Calculated properties

With PBE linear response, Monte Carlo, we obtain for rhombohedral Fe₃Pt [R3̄m, #166] (transition: Curie) a T_C from linear-response J_ij of 1183 K. As measured, Fe3Pt (L1_2, Pm-3m) has a Curie temperature of 441 K (single crystal, degree of order S = 0.88). With r2SCAN+U linear response, Monte Carlo, we obtain for orthorhombic Cr₂VO₆ [Pna2₁, #33] (transition: Curie) a T_C from linear-response J_ij of 401 K. With PBE linear response, Monte Carlo, we obtain for tetragonal Mn₂Co₄InSb [P4/mmm, #123] (transition: Curie) a T_C from linear-response J_ij of 845 K. With r2SCAN linear response, Monte Carlo, we obtain for LiMnAuAl [F-43m] (transition: Curie) a T_C from linear-response J_ij of 989 K.